First-principles data

Mg3Sn3S4Se2 (space group P3m1) by r2SCAN -> wavenumber of the lowest-lying optical phonon at the Brillouin zone centre (negative if imaginary) 39.56 cm^-1
Ba2ZnPb (space group Fm-3m) by PBEsol+SOC -> wavenumber of the lowest-lying optical phonon at the Brillouin zone centre (negative if imaginary) 56.46 cm^-1
SrAg4In (space group F-43m) by PBEsol -> wavenumber of the lowest-lying optical phonon at the Brillouin zone centre (negative if imaginary) 50.31 cm^-1, λe-ph 0.418, electron mean free path at 300 K 7.569 nm
Cd2Mg3ZnSe6 (space group P1) by r2SCAN -> wavenumber of the lowest-lying optical phonon at the Brillouin zone centre (negative if imaginary) 44.01 cm^-1, average ε∞ 5.189, static refractive index n(0) averaged over directions 2.278
Al3AsSb2 (space group Imm2) by LDA -> wavenumber of the lowest-lying optical phonon at the Brillouin zone centre (negative if imaginary) 67.23 cm^-1
HfSi2GeO8 (space group Cmm2) by PET-OMAD-S (machine-learned potential) -> wavenumber of the lowest-lying optical phonon at the Brillouin zone centre (negative if imaginary) 46.66 cm^-1
CuSbS (space group C2/m), at 3 gigapascals by AM05 -> wavenumber of the lowest-lying optical phonon at the Brillouin zone centre (negative if imaginary) 40.62 cm^-1
BeGaAlSe4 (space group I-4) by WC -> wavenumber of the lowest-lying optical phonon at the Brillouin zone centre (negative if imaginary) 90.28 cm^-1
chromium monocarbide (CrC) (space group Fm-3m), -1.6% equibiaxial strain in (110) by HSE06 -> wavenumber of the lowest-lying optical phonon at the Brillouin zone centre (negative if imaginary) 355.1 cm^-1
LaCuSi (space group P6_3/mmc), -4.5% strain along [11-20], no Poisson relaxation by PET-OMat-S (machine-learned potential) -> wavenumber of the lowest-lying optical phonon at the Brillouin zone centre (negative if imaginary) 71.38 cm^-1
PbGeSi6 (space group Amm2) by PET-OMat-S (machine-learned potential) -> wavenumber of the lowest-lying optical phonon at the Brillouin zone centre (negative if imaginary) 36.88 cm^-1
YNiHgSi2 (space group I-4m2) by PBEsol -> wavenumber of the lowest-lying optical phonon at the Brillouin zone centre (negative if imaginary) 82.54 cm^-1
2H-tungsten(IV) selenide, +6.75% shear, axes [1-100] and [11-20] by HSE06+D3 -> wavenumber of the lowest-lying optical phonon at the Brillouin zone centre (negative if imaginary) 19.97 cm^-1
W8NbMo (space group P-1), -3% equibiaxial strain in (001) by PET-OMAD-S (machine-learned potential) -> wavenumber of the lowest-lying optical phonon at the Brillouin zone centre (negative if imaginary) 135.3 cm^-1
Ag3In2GaO6 (space group C2/m) by PBEsol -> wavenumber of the lowest-lying optical phonon at the Brillouin zone centre (negative if imaginary) 56.59 cm^-1
V2Ni (space group Fmmm), -1% biaxial strain in the (010) plane by HSE06 -> wavenumber of the lowest-lying optical phonon at the Brillouin zone centre (negative if imaginary) 127.5 cm^-1